DFT results

Compound & Space group & Functional & Remark & Highest Γ-point phonon frequency [1/cm] \\
\hline
TaAl & Cmcm & r²SCAN & without LO-TO splitting & 412 \\